PBEsol on r2SCAN+rVV10 geometries gives a vacuum-separated HfO<sub>2</sub> (001) slab containing 6 cation planes and constructed from the non-centrosymmetric orthorhombic structure (space group Pca2_1) (1×2 slab, polar c axis, OH⁻ and H⁺ adsorbed on the positive and negative faces respectively (2 each), 2 Dy-for-Hf substitution and 1 O vacancy, counts per 52 Å² cell, dopants mid-slab) (remark: not checked against measurements; the doped film is only metastable) a solution energy (taking up bixbyite Dy2O3 and giving off monoclinic HfO2) of -0.176 eV per Dy.
r2SCAN-D4//ωB97X-D3(BJ) predicts that the gas-phase dissociative electron attachment e⁻ + AlMe(NEt2) → Al(NEt2) + CH3⁻ (remark: not checked against measurements) has a thermochemical threshold E<sub>th</sub>(0 K) of 1.89 eV.
harmonic transition-state theory on optB88-vdW//rev-vdW-DF2 predicts that the reaction SiFCH3* → CH3* + SiF* on W(110) (remark: the same calculation in rev-vdW-DF2 missed its lab check on barriers) has a log10(k<sub>1</sub>/s⁻¹), forward step, T = 200 °C of 8.7, a log10(k<sub>1</sub>/s⁻¹), forward step, T = 300 °C of 9.4, a log10(k<sub>1</sub>/s⁻¹), forward step, T = 400 °C of 9.8 and a 300 °C reverse rate constant per site at unit coverages, log10(k/s⁻¹) of 3.7.
r2SCAN+rVV10 gives aluminum-doped HfO<sub>2</sub>, monoclinic P21/c polymorph, 6.25% cation-site substitution, 1.56% of O sites vacant as compensation (on a (001) polar-phase template at +3% epitaxial strain, in its own energetically favored orientation, one Hf<sub>30</sub>Al<sub>2</sub>O<sub>63</sub> quasirandom configuration) an average Bader charge of Al of 2.59 e, an average Bader charge of Hf of 2.72 e and an average Bader charge of O of -1.38 e.